Computed values

r²SCAN+rVV10 gives a bilayer of PtSSe (Se-Pt-S from the bottom) on H-MoTe2 in AbA CbA stacking (stacking order: bottom → top, anions: uppercase, in-plane lattices: strained to match) (remark: not checked against measurements) a stacking energy relative to AbA BaC of 20.96 meV per unit cell, a distance from the top atomic plane of the lower layer to the bottom atomic plane of the upper layer of 3.419 Å, a dipole potential step (upper vacuum relative to lower vacuum) of -860.2 mV, a rigid-layer shear mode frequency of 11.6 1/cm, a rigid-layer breathing mode frequency of 21.9 1/cm and a transferred electron density Δn (bottom layer → top layer) of 3.98 ×10¹² cm⁻².